[r²SCAN] Ti6BN3 (P21/m): computed bandgap = 0.0 eV
[DD-r2SCANH] carborundum (P3m1): computed bandgap = 2.1 eV; vs experiment: SiC (6H, P63mc): band gap 3.0 eV (300 K)
[HSE06] CrRu11AlGe11 (P3): computed bandgap = 0.3 eV
[r2SCAN+rVV10] Li2MgCl4 (Imma): computed bandgap = 6.2 eV
[DD-r2SCANH with spin-orbit coupling] InNbMoO7 (P21/m): computed bandgap = 3.8 eV
[HSE06] Sr3IrO6 (P21/c): computed bandgap = 2.0 eV
[r2SCANh] OsTeS (P213): computed bandgap = 0.9 eV
[HSE06] lithium monoboride (P63/mmc): computed bandgap = 0.0 eV